Computed values

LDA on r²SCAN+rVV10 geometries run on Pca2_1 Hf0.5Zr0.5O2 (001) slab in vacuum (6 cation layers), polar axis along [001], Hf and Zr ordered in alternate layers, 1×2 supercell, OH⁻ and H⁺ adsorbed on the positive and negative faces respectively, 1 of each per 53 Å² (remark: not checked against measurements) finished: energy of the crystal that it was cut from relative to the bulk monoclinic (P21/c) phase = 43.9 meV per cation
LDA on r²SCAN+rVV10 geometries run on Pca2_1 HfO2 (111) slab in vacuum (5 cation layers), bulk P along [001], 1 surface oxygen per face per 45 Å² cell replaced, each by 2 fluorine atoms (remark: not checked against measurements) finished: energy of the crystal that it was cut from relative to the bulk monoclinic (P21/c) phase = 48.6 meV per cation, vacuum level at the polarization's positive face minus that at its negative face = -2.12 eV
r²SCAN on r²SCAN+rVV10 geometries run on a free-standing (001) film of 6 cation layers cut from polar orthorhombic (Pca21) ZrO2, polar axis c, bare, faces named by its polarization as cut (remark: not checked against measurements) finished: energy of the crystal that it was cut from relative to the bulk monoclinic (P21/c) phase = 50.0 meV per cation